amorphous SiO2 with 4.1 OH per nm², tricarbonyl(trimethylenemethane)ruthenium adsorbed on a full inhibitor layer of butylphosphonic acid (bound by BuPO3H2 + OH* → PC4H10O3* + H2O; 3.4 per nm²), less one molecule per cell,, 1.45 nm² cell by rev-vdW-DF2//r²SCAN+rVV10 (remark: not checked against measurements; one patch of a glass that a learned potential made; the slab has a lower form) -> molecular adsorption energy (negative if bound) -0.60 eV
amorphous Si3N4, surface groups: 4.3 NH2/nm² + 4.3 NH/nm², tetrakis(dimethylamido)hafnium adsorbed on a full inhibitor layer of acetic acid (bound by AcOH + NH2* → C2H3O2* + NH3; 4.3 per nm²), 1.16 nm² supercell by optB88-vdW//r²SCAN+rVV10 (remark: not checked against measurements; one patch of a glass that a learned potential made; the slab has a lower form) -> molecular adsorption energy (negative if bound) -1.09 eV
bare Ru(0001), tetrakis(dimethylamido)titanium adsorbed on a full inhibitor layer of (dimethylamino)trimethylsilane (bound by SiMe3(NMe2) → SiC5H14N* + ½ H2; 1.9 per nm²), 1.57 nm² cell by rev-vdW-DF2//r²SCAN+rVV10 (remark: not checked against measurements) -> molecular adsorption energy (negative if bound) -0.58 eV
TiN (100), bare, 1,2,4-triazole adsorbed, 1.16 nm² supercell by RPBE//r²SCAN+rVV10 (remark: not checked against measurements; its electronic state is in doubt) -> molecular adsorption energy (negative if bound) -0.31 eV